With r²SCAN, we obtain for orthorhombic Co2As [Amm2] a highest magnetic moment on any atom of 1.62 Bohr magnetons, a magnetisation μ0M of 0.00 T, an absolute spin polarisation at the Fermi level of 0.0 % and an energy of the lowest non-ferromagnetic order relative to the ferromagnetic state of -37 meV per magnetic atom. Calculations on hexagonal EuZnSi [P63/mmc] with PBEsol with Hubbard-I f levels yield a calculated Eg in the Hubbard-I limit (zero or 4f-level-limited) of 0.0 eV. Calculations on Fe6SiAs2 [P-62m] with GGA-PBE yield a highest magnetic moment on any atom of 2.20 Bohr magnetons, a magnetisation μ0M of 1.17 T, an absolute spin polarisation at the Fermi level of 72 % and an energy of the lowest non-ferromagnetic order relative to the ferromagnetic state of 69.6 meV per magnetic atom. With r²SCAN, we obtain for monoclinic Na3SbO4 [P2/c] a ΔEf of -1.83 eV/atom. Measurements on Na3SbO4 (phase not stated) find a formation enthalpy of -352 kcal/mol (298 K). With r²SCAN, we obtain for BaSrCu2As2 [P-3m1] a crystallographic density Dx of 5.87 g/cm3, a formation energy ΔEcp relative to the most competing phases of 1 meV/atom, a cohesive energy per atom of 3.82 eV/atom and a total density of states (TDOS) at EF of 0.06 per eV per atom. Calculations on double perovskite Ba2YRuO6 with HSE yield a magnetisation μ0M of 0.00 T. With r²SCAN, we obtain for Y2Fe3Co14 [R-3m] a highest magnetic moment on any atom of 2.78 Bohr magnetons, a magnetisation μ0M of 1.49 T, an absolute spin polarisation at the Fermi level of 71 % and an energy of the lowest non-ferromagnetic order relative to the ferromagnetic state of 108 meV per magnetic atom. With r2SCAN fit to orders, we obtain for trigonal KCr5O2N4 [P-3m1] (transition: Curie) a Weiss constant from a fit to ordered spin states of -1271 K, a magnon bandwidth from energy mapping of 158 meV and a magnon stiffness by total-energy mapping analysis of 529 meV Å².